Simulation summary

- Ru₄PtCu₄Al₃ (space group Cm), biaxial ε∥ = +1%, (001) plane: DFT-PBE lattice constant a 8.271 Å, lattice constant b 4.821 Å, lattice constant c 8.425 Å, density 9.472 g/cm³, mean distance to the nearest neighbour 2.437 Å, shortest distance from Pt to its first shell of neighbours 2.392 Å
- cubic PbTiO3 (space group Pm-3m), at 4 GPa: DFT-PBE lattice constant a 3.938 Å, density 8.241 g/cm³, mean distance to the nearest neighbour 2.132 Å, shortest distance from O to its first shell of neighbours 1.969 Å, longest distance from O to its first shell of neighbours 1.969 Å, change in volume -2.193 %; vs measured: PbTiO3 (P4mm) at ambient pressure: density 7.96 g/cm³; PbTiO3 (cubic, Pm-3m) at ambient pressure: a = 3.97 Å